First-principles data

ωB97M-V/SMD//B3LYP-D4 run on borosilicate glass Si-O scission by H₃PO₄ (aqueous, cluster model SiF₃-OB(OH)₂), microsolvated by 3 extra waters, 1 mol/L etchant, associative route (remark: this method missed its lab check) finished: Gibbs energy of the reactant complex relative to the separated reactants (25 °C) = 27.8 kJ/mol, Gibbs energy of the first intermediate relative to the separated reactants (adduct, 25 °C) = 10.5 kJ/mol, Gibbs energy of the second transition state relative to the separated reactants (Si-O forms and H transfer, 25 °C) = 25.3 kJ/mol, Gibbs energy of the second intermediate relative to the separated reactants (adduct, 25 °C) = 5.6 kJ/mol, Gibbs energy of the third intermediate relative to the separated reactants (adduct, 25 °C) = 14.0 kJ/mol, Gibbs energy of the fourth intermediate relative to the separated reactants (adduct, 25 °C) = 25.5 kJ/mol
RPBE//rev-vdW-DF2 run on W((CH3)3CN) adsorbed on Si-terminated tetragonal WSi2(112) (remark: the same calculation in rev-vdW-DF2 missed its lab check) finished: formation energy (against W(s), CH4(g), NH3(g) and H2(g)) = 3.26 eV
ωB97X-D3(BJ) run on gaseous SiCl2BrI⁺, doublet, cation of: bromodichloroiodosilane finished: zero-point energy = 0.167 eV, lowest harmonic wavenumber = 91 cm-1, highest harmonic wavenumber = 710 cm-1
r2SCAN+rVV10 run on free-standing (111) slab of nonpolar orthorhombic (Pbcn) Hf₀.₅Zr₀.₅O₂ with 5 cation layers, indexed with a = 4.9 Å, b = 5.7 Å, c = 5.2 Å, alternating Hf/Zr layers, no adsorbates (remark: not checked against measurements; it may have no barrier to the lower form; only metastable; the k-mesh can miss a band edge) finished: electron affinity (from the bulk band edge, face with the higher vacuum level) = 2.63 eV, electron affinity (from the bulk band edge, face with the lower vacuum level) = 2.47 eV
r²SCAN run on RuSi(100) surface (space group Pm3̄m, cubic), 17.5 Å thick slab, stepped cut, 4.12 × 4.12 Å surface cell, topmost Si atom (remark: r2SCAN probably overstates the clean faces' magnetism) finished: Bader charge = 0.61 e, shortest Si-Ru distance = 2.376 Å
HSE06 on r2SCAN geometries run on a-InGaO (In:Ga = 3:1), O atom (neighbours Ga at 1.84 Å (which has 3 O), In at 2.21 Å (5 O), In at 2.32 Å (6 O), In at 2.37 Å (5 O); 2.76 Å from the defect) at an O vacancy (charge +1; the missing O was bonded to 3 In and 1 Ga; nearest metals Ga at 1.8 Å, In at 2.3 Å, In at 2.4 Å, In at 3.2 Å and In at 3.7 Å) (remark: not checked against measurements; a learned potential made the glass; it may ionize in a larger cell; this form is never the stable one in HSE06) finished: isotropic ¹⁷O hyperfine coupling = -51.6 MHz, principal ¹⁷O hyperfine value (smallest in size) = -43.1 MHz, principal ¹⁷O hyperfine value (middle in size) = -43.3 MHz, principal ¹⁷O hyperfine value (largest in size) = -68.5 MHz
HSE06 run on LuNi₄Sn (space group F4̄3m, cubic), r2SCAN-optimized geometry finished: ballistic conductance per area (across the (001) plane) = 0.468 ×10¹⁵ S/m², ballistic conductance per area (across the (110) plane) = 0.497 ×10¹⁵ S/m², ballistic conductance per area (across the (111) plane) = 0.505 ×10¹⁵ S/m²
RPBE//rev-vdW-DF2 run on cyclo[C(C(C)(CH₂))CHCHC(CH₂)CHCH]_ad + O_ad → cyclo[C(C(C)(CH))CHCHC(CH₂)CHCH]_ad + OH_ad on the (0001) surface of Ru finished: activation barrier from the separately adsorbed reactants = 1.75 eV
PBEsol run on Pt (space group Fm3̄m, cubic), Ag solute atom at the (111) surface, unreconstructed (332) vicinal face, close-packed B ledges with triangular microfacets, 12.8 Å terraces, Ag(ad) in an hcp hollow on the terrace, one per 8.3 Å of ledge (remark: not checked against measurements; on a coarse k-mesh) finished: energy above its best site as an adatom on the terrace = 0.03 eV
PBE0-D3(BJ) run on the gas-phase reaction Al(CH3)2Cl → Al(CH2)Cl + CH4 (remark: not checked against measurements) finished: reaction enthalpy at 298 K = 295.7 kJ/mol, reaction entropy at 298 K and 1 bar = 119 J/(mol K)
rev-vdW-DF2 run on Ge(100)-(2×1), with one OH and one H on each dimer, and every OH on the same side of the row, band of the Ge-O stretch of O bonded to Ge and Mo (mixed with the skeletal bend at Mo bonded to Cl and three O; one mode per cell) at the reacting site after the step O-H* + MoO2Cl2 → O-MoO2Cl* + HCl, 1.3 nm² cell (remark: the product may have lower forms) finished: harmonic wavenumber = 438 cm-1
r²SCAN run on monoclinic HfO₂, N_O defect, at the O site with 3 Hf neighbors (average distance 2.08 Å), spin moment 1 μB in the +4 charge state and 0 μB in the +3 charge state, with the +3 charge state in a metastable structure (remark: it has rearranged away from the named sites; one charge is never the lowest (negative U); such energies were too low in their lab check) finished: vertical emission energy if radiative (electron capture at charge +4) = 2.05 eV